| Formula | Space group | Case | Functional | Remark | Result |
|---|---|---|---|---|---|
| SiCl$_4$* on acac-precovered NiSi(111) (mixed Ni–Si termination, 1.9 acac ligands/nm²) | - | 1.54 nm² cell, acac: acetylacetonate | rev-vdW-DF2 | this method missed its lab check on clean surfaces; the clean surface's cell may differ in width | weakening of adsorption relative to the clean surface (positive if weaker) -0.11 eV |
| amorphous In-Ga-Zn-O (In:Ga:Zn = 2:1:1) | - | O atom (bonded to 3 In and 1 Ga at 1.88 to 2.23 Å), quenched structure 8, no defects | DFT (r2SCAN) | such values missed their lab check; a learned potential made the glass | ¹⁷O quadrupole coupling constant (C_Q) 1.53 MHz; asymmetry parameter η of the electric field gradient tensor 0.39 |
| gaseous Co(O2CH) | - | name: (formato)cobalt | binary-encounter-Bethe (BEB) theory on Hartree-Fock orbitals with an ωB97M-V threshold | not checked against measurements | electron-impact total ionization cross section (TICS) at 70 eV 7.84 Å²; electron-impact total ionization cross section (TICS) at 100 eV 8.21 Å²; electron-impact total ionization cross section (TICS) at 200 eV 7.45 Å²; electron-impact total ionization cross section (TICS) at 500 eV 4.98 Å²; electron-impact total ionization cross section (TICS) at 1000 eV 3.20 Å² |
| otherwise clean 2×1-reconstructed Si(001) with one C atom at the closest like top site that shares no bond with the site | - | reaction PH2* → PH* + H* (decomposition of an adsorbed fragment; the group's H moves to a surface Si atom that is two bonds from its site) at the two atoms of one dimer (Si-PH2 and Si-H), 2.36 nm² supercell | transition-state theory on rev-vdW-DF2//r²SCAN+rVV10 | r2SCAN+rVV10 missed its lab check on barriers; a bare dimer is flat rather than buckled in some state | decadic logarithm of the kinetic constant for passing over the barrier, k in s⁻¹, at 400 °C 5.5; decadic logarithm of the kinetic constant for passing over the barrier, k in s⁻¹, at 600 °C 7.1; decadic logarithm of the kinetic constant for passing over the barrier, k in s⁻¹, at 800 °C 8.2; decadic logarithm of the kinetic constant for passing over the barrier, k in s⁻¹, at 1000 °C 8.9 |
| lone Bi ad-atom on W(211) | - | - | transition-state theory on PBEsol | the same calculation in r2SCAN+rVV10 missed its lab check on barriers | per-path rate constant for hopping in the direction with the second-lowest barrier at 25 °C 1.1e-11 s⁻¹; per-path rate constant for hopping in the direction with the second-lowest barrier at 100 °C 4.7e-07 s⁻¹; per-path rate constant for hopping in the direction with the second-lowest barrier at 250 °C 0.089 s⁻¹; per-path rate constant for hopping in the direction with the second-lowest barrier at 400 °C 74 s⁻¹ |
| InGaZnO$_4$ quenched into the amorphous state at 270 K ps⁻¹ | - | O atom (neighbours Zn at 1.96 Å (which has 4 O), In at 2.10 Å (4 O), In at 2.24 Å (6 O), In at 2.37 Å (6 O)), defect-free, melt-quenched sample 6, broadened by 1 eV, energy scale aligned to the experimental peak of ZnO | LAK with a full core hole on r²SCAN geometries | not checked against measurements; a learned potential made the glass | cross-section at the top of the only O K-edge NEXAFS peak 1.04 Mb |
| the gas-phase ion-pair formation e⁻ + Y(iPr)Cl2 → YCl2⁻ + iPr⁺ + e⁻ | - | - | r²SCAN-D4//ωB97X-D3(BJ) | not checked against measurements | 0 K thermochemical limit for the reaction 8.68 eV |
| α-Al$_2$O$_3$(0001) slab with O exchanged for 2 F at a density of 5.1 per nm², starting from the clean surface | - | recoil ejection of AlF from the surface, outward-normal kick to the whole AlF group, 2 Al-O and 2 Al-F bonds to the surface, Al 1.15 Å below the highest atom, 1.37 nm² cell, 0 K | r²SCAN+rVV10 on r²SCAN geometries | not checked against measurements | frozen-geometry removal energy E$_{rem}$ of neutral AlF 11.82 eV |
| pristine β-Ga$_2$O$_3$(010) | - | Mo atom (bonded to 2 O and 2 Cl, and to 2 O of the surface) of intact adsorbed MoO2Cl2, adsorption density 0.73 nm⁻² | r²SCAN+rVV10 | the surface is metastable, as it has a lower form; at best metastable, as a reacted form is lower | z coordinate relative to the highest non-hydrogen atom of the slab without adsorbate 1.5 angstrom |
| Sc_Si in MoSi$_2$(112) (tetragonal phase, Si termination, depth 0.5 Å) | - | optimized geometry has Sc off its nominal site | r²SCAN+rVV10 on rescaled rev-vdW-DF2 geometries | the same calculation in rev-vdW-DF2 missed its lab check on pure metals | E$_f$(Sc_Si) with respect to solid Sc and Si -0.98 eV; solute segregation energy (zero at the corresponding site 4.4 Å deep, negative where this site is more stable) -1.88 eV |
| strontium and germanium co-doped GaN, hexagonal BN-like polymorph with planarity enforced, 12.5% and 12.5% of cation sites respectively | - | relaxed lattice parameters and positions (zero stress), one Ga$_{36}$Sr$_6$Ge$_6$N$_{48}$ SQS, no configurational averaging | r²SCAN+rVV10 | - | effective coordination number around N 3.3; mean bond distance of N to its bonded neighbours 1.954 angstrom |
| sinoite (disilicon dinitride oxide) | - | Si-site Ge, q = -2 | DFT (r2SCAN) | such values missed their lab check; metastable, as the same atoms form a lower defect | ΔE$_B$(O 1s) w.r.t. perfect bulk (initial-state approx., 1 atom, 3.8 Å from defect center) -0.98 eV |
| W diffusion along the coincidence interface of Rh(111) with Al-terminated α-Al2O3(0001) | - | matched at 3:1 surface cells, rotated by 30°, Al2O3 strained by -2.2% and -2.2% | DFT-PBEsol | the same calculation in r2SCAN missed its lab check; an idealized interface; the cell's two interfaces act on each other across the thin layer | E$_m$ of the W–vacancy complex on Rh sites, ∥ [-101] 2.37 eV; E$_m$ of the W–vacancy complex on Rh sites, ∥ [1-21] 2.37 eV |
| hexagonal wurtzite ZnO having Li on 8.33% of its cation sites and compensating vacancies on 4.17% of its O sites | - | σ = 0, Zn$_{44}$Li$_4$O$_{46}$ SQS (one configuration), lowest path found for P reversal of 48 f.u., no constraint on the path | r²SCAN+rVV10 | - | transition-state cell volume normalized per cation site 23.95 Å3; c/a at the transition state 1.612; calculated E$_{gap}$ (at the transition state) 1.18 eV |
| C-type yttrium(III) oxide | - | Y-site Bi, charge -1, spin 1/2, on the Y site with 6 O at a mean 2.28 Å, about C3 symmetry, nucleus: O with 4 Y at 2.25 to 2.31 Å, 3.96 Å from the atom with the most spin, mean of 3 alike | hybrid DFT (HSE06) | this charge is never the stable one | smallest-magnitude principal value of the ¹⁷O hyperfine tensor -6.64 MHz; ¹⁷O principal hyperfine coupling constant (middle by magnitude) -6.76 MHz; ¹⁷O principal hyperfine coupling constant (largest in magnitude) -12.7 MHz; core spin-polarisation contribution to A$_{iso}$(¹⁷O) 1.40 MHz |
| In$_2$O$_3$ in the amorphous state | - | O atom (bonded to 4 In; 3.85 Å from the defect) at an O vacancy holding one H (charge +1; as H on metal; the missing O was bonded to 4 In; nearest metals In at 2.3 Å, In at 2.4 Å, In at 2.5 Å, In at 2.5 Å and In at 3.0 Å) | DFT (r2SCAN) | such values missed their lab check; a learned potential made the glass | ¹⁷O quadrupole coupling constant (C_Q) -1.27 MHz; asymmetry parameter η of the electric field gradient tensor 0.31 |
| hexagonal La2O3 | P-3m1 | Hf on La's site next to interstitial O, in its lowest form at each charge | DFT (r2SCAN) | one charge would lose its carrier to a band; not checked against measurements | (+2/+1) defect level above the top of the valence band -0.09 eV; pressure coefficient of the (+2/+1) charge transition level with respect to the valence band edge -23 meV/GPa; pressure coefficient of the depth of the (+2/+1) charge transition level below the conduction band edge 24 meV/GPa |
| amorphous oxide of Ga and Zn in the atomic ratio 5:1 | - | Ga atom (neighbours O at 1.80, 1.86 and 1.94 Å; H at 1.55 Å; nearest metal Ga at 2.84 Å; 1.55 Å from the defect) at interstitial H (charge -1; as H on metal; nearest metals Ga at 1.5 Å, Zn at 2.1 Å, Ga at 2.5 Å, Ga at 2.8 Å and Ga at 2.9 Å) | LAK ΔSCF on r²SCAN geometries | not checked against measurements; a learned potential made the glass; usually not the lowest form at this charge; without the cell's charged background, about 0.2 eV higher per unit of positive charge | Ga 2p binding energy relative to the average for gallium in the defect-free film -0.32 eV |
| amorphous In-Ga-Zn-O (In:Ga:Zn = 3:1:2) | - | O atom (bonded to 3 In and 1 Ga; 3.86 Å from the defect) at an O vacancy (charge 0; the missing O was bonded to 1 In and 2 Zn; nearest metals Zn at 1.7 Å, Zn at 1.8 Å, In at 1.8 Å, In at 3.2 Å and Ga at 3.5 Å) | DFT (r2SCAN) | not checked against measurements; a learned potential made the glass; with the core hole its sign may differ | ΔE$_B$(O 1s, initial state) with respect to the pristine-film O average 0.03 eV; initial-state O 1s core-level shift (CLS) from the same atom's binding energy in the pristine structure 0.07 eV |
| V_Si near the SiO$_2$/4H-SiC(1-100) interface | - | 3.7 Å past interface 1 into 4H-SiC, position bonded to 4 carbon atoms | hybrid DFT (HSE06) | one site in one model; the defect moves or rebonds away from this site; this method missed its lab check | (+1/0) charge transition level above the VBM of amorphous SiO$_2$ 4.13 eV; trap depth below the conduction band of amorphous SiO$_2$, +1/0 transition 3.34 eV; thermodynamic transition level ε(0/-1) relative to the 4H-SiC valence band maximum 2.08 eV; thermodynamic charge-transition level ε(0/-1) below the conduction-band minimum of 4H-SiC 1.06 eV; (0/-1) charge transition level above the VBM of amorphous SiO$_2$ 4.23 eV; trap depth below the conduction band of amorphous SiO$_2$, 0/-1 transition 3.24 eV |
| Cu_i point defect near the interface of a-HfO$_2$ on a-InGaZn$_4$O$_7$ | - | 1.7 Å deep in a-InGaZn$_4$O$_7$ from interface 2, 4 O bonded in charge state +3, 3 O + 2 Zn bonded in charge state +1 | DFT (r2SCAN) | one site in one model; one charge is only metastable; the glass itself may hold the carrier; includes a wider rearrangement of the stack; the defect moves or rebonds away from this site; its depth differs with its charge | (+2/+1) charge transition level above the VBM of amorphous InGaZn$_4$O$_7$ 1.52 eV |
| elementary step SiBrCl$_2$* → SiBrCl* + Cl* on the Si-terminated ZrSi$_2$(021) surface, axes c < a < b | - | - | optB88-vdW//rev-vdW-DF2 | the same calculation in rev-vdW-DF2 missed its lab check; the barrier may be too low, as DFT didn't follow the whole path | barrier height from the adsorbed reactant to the transition state 0.29 eV |
| MgSiO$_3$ in the amorphous state | - | one Ar atom, at one cell's bottleneck, in a ring of 3 Mg, 3 Si and 6 O atoms, centred 1.05 Å from the nearest atom of the undisturbed glass, closest contact Ar to Mg 2.29 Å | r²SCAN+rVV10 | a learned potential made the glass; bonds of the glass change; a lower path may be missing | distance covered in the barrier-crossing hop 3.5 angstrom; largest shift in position of a glass atom from before to after the hop 1.7 angstrom; ΔE‡ for that one hop from the shallower to the deeper site (coarser settings) 0.36 eV; saddle-point energy of that single hop relative to its lower-energy endpoint (lower-precision settings) 3.01 eV |
| isolated S adatom on a 1T-PtSe$_2$ monolayer | - | - | HSE06+D3(BJ)//r²SCAN+rVV10 | not checked against measurements | adatom binding energy relative to the free atom (negative = bound) -2.102 eV |
| AlH$_2$(acac)* → AlH$_2$* + acac* on the Al-terminated Ni$_2$Al$_3$(10-11) surface | - | acac: acetylacetonate | RPBE//rev-vdW-DF2 | the saddle has no imaginary mode on a rigid slab; the barrier may be far too high, as the path may not begin at the reactant's lowest pose | transition-state energy relative to the gas-phase reactant -0.56 eV |
| SiH3N(CH3)2 adsorbed on Si-terminated IrSi(011) (axes b < a < c) precovered with 2.5 CH2CHCH2 per nm² | - | 1.57 nm² cell | rev-vdW-DF2 | this method missed its lab check on clean surfaces; the layer rearranges into a higher form than its reference, and a lower one may exist; it may split as it lands | binding energy to the surface (negative if bound) -0.41 eV |
| c-boron nitride | - | N-site C adjacent to B-site Mg, lowest-energy configuration for each charge state | DD-r²SCAN | not checked against measurements | Ω$_{rel}$ for q = -1 with E$_F$ at the valence-band maximum 11.7 Å3; relaxation volume (charge state -1, electron reservoir at the CBM) 11.1 Å3; ∂E^f/∂ε$_{biax}$, (001) plane, tensile ε > 0, q = -1, E$_F$ = VBM -469 meV/%; minimum ∂E$_{form}$/∂ε over orientations, uniaxial tension along [110] with lateral relaxation, charge state -1, Fermi level at E$_v$ -263 meV/%; max ∂E$_{form}$/∂ε for [110] uniaxial stress, tension positive, maximum taken over orientations, charge state q = -1, ε$_F$ = VBM -211 meV/% |
| V_O + 2F defect close to the interface of SiO$_2$ on the polar faces of GaN | - | 0.7 Å from the Ga-face GaN (0001) interface (interface 1) into the amorphous SiO$_2$ | hybrid DFT (HSE06) | one site in one model; not checked against measurements | binding energy (positive if bound) relative to 2 separate atoms of interstitial F 4.2 Å into the amorphous SiO2 (Fermi level at the VBM of GaN) 5.32 eV |
| interstitial Rh in amorphous MgSiO$_3$ | - | averaged over the lowest-energy site in each cell | HSE06 on r²SCAN geometries | not checked against measurements; a learned potential made the glass | (+3/+2) defect level above the top of the valence band 1.61 eV; (+2/+1) defect level above the top of the valence band 1.84 eV; (+1/0) defect level above the top of the valence band 3.66 eV; (0/-1) defect level above the top of the valence band 3.82 eV |
| a shorted capacitor of tetragonal (P4mm) PbZr0.5Ti0.5O3 (001) between Rh-ended RhAl(001) electrodes | - | 17 cation planes thick, ending in (Zr,Ti)O2, ordered alloy, CsCl-type RhAl strained to fit the film, abrupt single-domain model, planes counted from the interface that the polarization points away from | r²SCAN+rVV10 | not checked against measurements; the electrode is strained by up to 5.2% | polar cation–anion offset (out of plane, cation plane no. 7) 0.31 angstrom; polar cation–anion offset (out of plane, cation plane no. 8) 0.41 angstrom; polar cation–anion offset (out of plane, cation plane no. 9) 0.31 angstrom; polar cation–anion offset (out of plane, cation plane no. 10) 0.41 angstrom; polar cation–anion offset (out of plane, cation plane no. 11) 0.31 angstrom; polar cation–anion offset (out of plane, cation plane no. 12) 0.41 angstrom |
| clean rutile TiO$_2$(110) | - | ordered monolayer of the amine C6H7N (R-NH2 → RNH2*, R = phenyl) | r²SCAN+rVV10 on rev-vdW-DF2 geometries | not checked against measurements; sensitive to the slab's thickness; a small difference, which magnifies errors | energy change per molecule added on taking the packing density from 2.61 to 3.49 per nm² (negative if energy is released) -1.0 eV |
| gaseous TePhCl | - | name: chloro(phenyl)tellurium | B2GP-PLYP-D3(BJ)//ωB97X-D3(BJ) | not checked against measurements; spin-contaminated | E(neutral) − E(anion) at the anion's equilibrium geometry 2.68 eV |